[r2SCAN, quasi-harmonic to first order] chalcopyrite copper aluminum disulfide (space group I-42d): mean linear thermal expansion coefficient at 300 K from r2SCAN = 8.3 ppm/K, r²SCAN mean coefficient of linear thermal expansion (CLTE) between 300 and 1000 K = 9.4 ppm/K, average Grüneisen parameter at 300 K (r2SCAN) = 1.10, α_V B_T (300 K, r²SCAN) = 2.14 MPa/K, α_a (300 K, r2SCAN) = 10.1 ppm/K, α_b (300 K, r2SCAN) = 10.1 ppm/K